{"compound": "SiOCH, modeled as methylated amorphous SiO2 with 2.8 Si-CH3 and 1.4 OH per nm²", "system": "reaction O-H* + TaCl5 → O-TaCl4* + HCl, lateral cell area 1.45 nm², under 10 Pa of gas", "method": "transition-state theory on HSE06-D3(BJ)//r2SCAN+rVV10", "remark": "r2SCAN+rVV10 missed its lab check on sticking probabilities; one patch of a glass that a learned potential made; the slab may have a lower form", "log10(net TOF / s⁻¹) at 150 °C, without competing reactions": 4.0, "log10(net TOF / s⁻¹) at 250 °C, without competing reactions": 3.5, "log10(net TOF / s⁻¹) at 350 °C, without competing reactions": 2.9, "log10(net TOF / s⁻¹) at 450 °C, without competing reactions": 2.4}
{"compound": "amorphous Si3N4 with 4.3 NH2 and 4.3 NH per nm²", "system": "reaction [C2H4S2]H* + MoCl5 → [C2H4S2]MoCl4* + HCl at a full inhibitor layer of 1,2-ethanedithiol (bound by ethanedithiol + NH2* → C2H5S2* + NH3; 3.4 per nm²), 1.16 nm² cell, gas at 10 Pa", "method": "transition-state theory on optB88-vdW//r2SCAN+rVV10", "remark": "not checked against measurements; its edge-sharing tetrahedra may be unusually reactive; one patch of a glass that a learned potential made; the reference layer relaxed to a lower form; the slab has a lower form; with estimated vibrations", "log10(net TOF / s⁻¹) at 250 °C, without competing reactions": 3.1, "log10(net TOF / s⁻¹) at 400 °C, without competing reactions": 2.2, "log10(net TOF / s⁻¹) at 550 °C, without competing reactions": 1.7}
{"compound": "bare Ru(0001) surface", "system": "reaction HfCp(NMe2)3 → C11H22HfN3* + H* (by C-H scission; HfCp(NMe2)3 = (cyclopentadienyl)tris(dimethylamido)hafnium) at a full inhibitor layer of CF3COOH (bound by CF3COOH → C2O2F3* + ½ H2; 6.3 per nm²), lateral cell area 1.57 nm², under 10 Pa of gas", "method": "transition-state theory on optB88-vdW//r2SCAN+rVV10", "remark": "not checked against measurements; from a constrained structure, not a true saddle; the adsorbed precursor is ionized, so this holds only at about one per cell; the final products' energy is unknown; the inhibitors move aside, over an unknown barrier; with estimated vibrations", "log10(net TOF / s⁻¹) at 150 °C, without competing reactions": -58.0, "log10(net TOF / s⁻¹) at 250 °C, without competing reactions": -48.3, "log10(net TOF / s⁻¹) at 350 °C, without competing reactions": -41.6}
{"compound": "amorphous HfO2 surface with an OH density of 6.7 nm⁻²", "system": "reaction O-H* + HfCp(NMe2)3 → O-Hf(C5H5)(NMe2)2* + HNMe2 (HfCp(NMe2)3 = (cyclopentadienyl)tris(dimethylamido)hafnium) at a full inhibitor layer of butylamine (bound by BuNH2 + OH* → C4H10N* + H2O; 4.2 per nm²), lateral cell area 1.19 nm², under 10 Pa of gas", "method": "transition-state theory on ωB97M-V//r2SCAN+rVV10", "remark": "not checked against measurements; a higher saddle may lie on the way; a spectator ligand has slipped on or left its metal; a surface atom is drawn up, over an unknown barrier; from a constrained structure, not a true saddle; one patch of a glass that a learned potential made; the separated products may be too high; the true top may be higher; with estimated vibrations", "log10(net TOF / s⁻¹) at 150 °C, without competing reactions": -33.3, "log10(net TOF / s⁻¹) at 250 °C, without competing reactions": -28.3, "log10(net TOF / s⁻¹) at 350 °C, without competing reactions": -24.9}